CrB-type TaB, +3% shear deformation between [100] and [010] by r2SCAN meta-GGA => mean distance to the nearest neighbour 2.135 Å, shortest distance from B to its first shell of neighbours 1.891 Å, longest distance from B to its first shell of neighbours 1.891 Å
MoNa2Br6 (R-3, no. 148), [11-20] axis strained by -4.5%, remaining dimensions unchanged by r2SCAN+rVV10 => mean distance to the nearest neighbour 2.609 Å, shortest distance from Br to its first shell of neighbours 2.540 Å, longest distance from Br to its first shell of neighbours 2.932 Å
WC-type TaC, +2.25% shear deformation between [11-20] and [1-100] by r2SCAN meta-GGA => mean distance to the nearest neighbour 2.260 Å, shortest distance from C to its first shell of neighbours 2.260 Å, longest distance from C to its first shell of neighbours 2.274 Å
SnPd2Mg2 (Immm, no. 71), at the lattice parameters of Mg2Pd2Ga by r2SCAN meta-GGA => mean distance to the nearest neighbour 2.628 Å, mean distance from the Sn site to its 4 nearest neighbours 2.518 Å
RbCl3 (R-3m, no. 166), at the lattice parameters of KCl3 by HSE06 hybrid DFT => mean distance to the nearest neighbour 2.491 Å, mean distance from the Rb site to its 6 nearest neighbours 3.213 Å
AgSi (P2_1/m, no. 11), at the lattice parameters of MgSi by r2SCAN meta-GGA => mean distance to the nearest neighbour 2.427 Å, mean distance from the Ag site to its 6 nearest neighbours 2.895 Å
Na2RbBN2 (I4/mmm, no. 139), at the lattice parameters of KNa2BN2 by r2SCAN meta-GGA => mean distance to the nearest neighbour 1.977 Å, mean distance from the Rb site to its 20 nearest neighbours 3.225 Å
Ag4S3O3 (P1, no. 1), (100) biaxial strain, ε∥ = +2%, ε⊥ = 0 by r2SCAN meta-GGA => mean distance to the nearest neighbour 2.123 Å, shortest distance from Ag to its first shell of neighbours 1.997 Å, longest distance from Ag to its first shell of neighbours 2.371 Å
Al2GeTe (I-42d, no. 122), +2.25% shear deformation between [100] and [001] by r2SCAN meta-GGA => mean distance to the nearest neighbour 2.518 Å, shortest distance from Al to its first shell of neighbours 2.443 Å, longest distance from Al to its first shell of neighbours 2.761 Å
BaCaCdAs2 (Cmc21), on the lattice of BaCaCdSb2 by r2SCAN meta-GGA => mean distance to the nearest neighbour 3.005 Å, mean distance from the As site to its first shell of neighbours 3.165 Å
ordered Mg0.4Zn0.6S0.8Se0.2 (R3m, no. 160), at the lattice parameters of Mg2Cd3S4Se by HSE06 hybrid DFT => mean distance to the nearest neighbour 2.485 Å, mean distance from the Zn site to its 4 nearest neighbours 2.509 Å
WO2 (Fm-3m), +1% biaxial strain in the (001) plane, other dimensions held by r2SCAN meta-GGA => mean distance to the nearest neighbour 2.137 Å, shortest distance from W to its first shell of neighbours 2.137 Å, longest distance from W to its first shell of neighbours 2.137 Å
BiCdBaH (P3m1, no. 156), at the lattice parameters of BaMgBiH by HSE06 hybrid DFT => mean distance to the nearest neighbour 2.377 Å, mean distance from the Cd site to its first shell of neighbours 1.907 Å
AgYBaSe3 (Cmcm, no. 63), at the lattice parameters of BaYAgTe3 by r2SCAN meta-GGA => mean distance to the nearest neighbour 2.865 Å, mean distance from the Se site to its first shell of neighbours 2.995 Å
BSeF (Amm2, no. 38), at the lattice parameters of BSF by HSE06+D3 => mean distance to the nearest neighbour 1.511 Å, mean distance from the Se site to its 2 nearest neighbours 1.901 Å
Pt3P2 (P-4m2, no. 115), at the lattice parameters of Rh3P2 by r2SCAN meta-GGA => mean distance to the nearest neighbour 2.315 Å, mean distance from the Pt site to its first shell of neighbours 2.401 Å